Calculated properties

According to hybrid DFT (HSE06), Hf3TaN [Pm-3m] has a bulk modulus of 175 GPa.
According to DFT (PBEsol), HgCdSSe [Pmm2, no. 25] (remark: without LO-TO splitting) has a highest Γ-point phonon frequency of 253 cm-1.